formula, space group, system, theory, result
chalcopyrite CGSe, "I4̄2d, no. 122", "Ag_Cu, 1 in every 8 substituted", PBEsol, lattice constant a 5.616 Å; lattice constant c 11.10 Å; mean distance from the doped site to its 4 nearest neighbours 2.553 Å; change in volume per atom 1.634 %
NiRuGeSi, "Pm, no. 6", -, PBE, lattice constant a 5.541 Å; lattice constant b 3.118 Å; lattice constant c 6.365 Å; density 7.868 g/cm³; mean distance to the nearest neighbour 2.384 Å; β of the conventional cell 90.30 °
ordered NbS₀.₅Te₁.₅, -, ultrathin sheet, PBEsol, lattice constant a 3.507 Å; lattice constant b 6.155 Å; mean distance to the nearest neighbour 2.599 Å; height between the outermost atoms 3.849 Å; mean distance from S to its 3 nearest neighbours 2.415 Å
Nb2Cr2CN, P4mm, -, PBEsol, lattice constant a 3.039 Å; lattice constant c 7.216 Å; density 7.871 g/cm³; mean distance to the nearest neighbour 2.040 Å; shortest distance between two atoms 1.969 Å
Al2TaNbN4O2, P1, "Si substituting for N (site 3 of 4), 1 in 12", PBEsol, lattice constant a 5.502 Å; lattice constant b 5.930 Å; lattice constant c 5.808 Å; mean distance from the doped site to its 3 nearest neighbours 2.477 Å; change in volume per atom 3.626 %
SiZrO₄, "I4̄m2, no. 119", "Ti_Zr, -3.6% biaxial strain in the (001) plane (indexed on the ordered cell), 1 in 5", PBE, lattice constant a 3.618 Å; lattice constant c 10.14 Å; mean distance from the doped site to its 4 nearest neighbours 1.871 Å; change in volume per atom -1.640 %
ReWO₆, "P4/mmm, no. 123", "F_O (next to 2 Re), 1 in every 24 substituted", PBE, lattice constant a 5.388 Å; lattice constant c 3.851 Å; mean distance from the doped site to its 2 nearest neighbours 2.087 Å; change in volume per atom 0.725 %
PbAlRh₄Zr₂, "R3̄m, no. 166", "Nb_Zr, 1 in every 8 substituted", PBEsol, lattice constant a 4.466 Å; lattice constant c 22.82 Å; mean distance from the doped site to its 7 nearest neighbours 2.647 Å; change in volume per atom -0.367 %